- CH3CH2I on C2H5/Ru(0001) at a precoverage of 4.9 C2H5/nm², slab cell with a surface area of 1.02 nm²: rev-vdW-DF2 (remark: the layer has a lower arrangement that the search missed; the search may have missed a lower arrangement of the layer) shortest bond from adsorbate I to surface Ru 2.77 Å, longest C-H bond length within the adsorbate 1.10 Å, C-C bond length within the adsorbate 1.51 Å, C-I bond length within the adsorbate 2.35 Å
- atomic I adsorbed on Ru/Si-terminated CsCl-type RuSi(110) precovered with 16.5 Ru per nm², slab cell with a surface area of 0.97 nm²: rev-vdW-DF2 (remark: the program warned about an electronic state) shortest bond from adsorbate I to surface Ru 2.65 Å